First-principles data

When CsAgCdSe2 [I-4m2] is calculated with r2SCAN meta-GGA, the hole effective mass m_h* harmonically averaged over directions is 0.580 m_0 and the median of the optical transition energies is 5.510 eV.